DFT results

At the r²SCAN+U level, MgNi2IrO6 (R3) shows a Pugh's ductility index (B/G) of 2.05, a P-wave velocity VP of 6.33 km/s, a sound velocity vT (shear mode) of 3.44 km/s, an average speed of sound of 3.84 km/s, a θ_Debye of 528 K and a theoretical minimum κL of 1.6 W/(m·K).
At the r²SCAN+rVV10 level, Ba4BiAsBr2 (P2/m) shows a mean Bader atomic volume of barium of 31.1 Å3, a mean Bader atomic volume of bismuth of 58.8 Å3, a mean Bader atomic volume of arsenic of 49.4 Å3 and a mean Bader atomic volume of bromine of 45.0 Å3.
At the HSE06 level, TiSnS2 (P63/mmc) shows a calculated energy band gap of 0.00 eV.
At the r2SCAN level, Mg5RhPt6 (Immm) (remark: metallic, and in good metals electrons carry most of the heat) shows a Pugh's ductility index (B/G) of 2.25, a P-wave velocity VP of 4.44 km/s, a sound velocity vT (shear mode) of 2.35 km/s, an average speed of sound of 2.62 km/s, a θ_Debye of 315 K and a theoretical minimum κL of 0.83 W/(m·K).